Simulation summary

With r²SCAN+rVV10, we obtain for the reaction Ga(HCOO)2* + F* → Ga vacancy + GaF(HCOO)2(g) at a top Ga atom (originally bonded to 5 F) on glassy GaF3 (1.39 nm² supercell) (remark: not checked against measurements; one site of one small amorphous model) a desorption energy of the etch product of 3.21 eV. With r²SCAN+rVV10, we obtain for the reaction HfH2* + 2 F* → HfH2F2(g) at the added Hf atom (originally bonded to 6 F) on (100) surface of HfF4 with one extra HfF4 unit (1.52 nm² supercell) (remark: not checked against measurements) a desorption energy of the etch product of 2.44 eV. With ωB97M-V//r²SCAN+rVV10, we obtain for the reaction Hf(hfac)* + 3 F* → Hf vacancy + HfF3(hfac)(g) at a top Hf atom (originally bonded to 6 F; already out on the surface, 6.3 Å from its lattice site) on fluorinated m-HfO2(-111), F areal density 18.3 × 10¹⁴ cm⁻² (rebuilt surface, 1.31 nm² simulation cell) (remark: not checked against measurements; the surface has many rebuilt forms, and lower ones may exist; the surface is metastable, as it has a lower form) a desorption energy of the etch product of 2.95 eV. With r²SCAN+rVV10, we obtain for the reaction AlCl3(PMe3)2* + 3 H* (on O) → Al vacancy holding 3 H + AlCl3(PMe3)2(g) at a top Al atom (originally bonded to 3 O) on bare amorphous Al2O3 surface (1.11 nm² supercell) (remark: not checked against measurements; a state may be metastable; crowded by its periodic images; one patch of a glass that a learned potential made) a desorption energy of the etch product of 1.97 eV.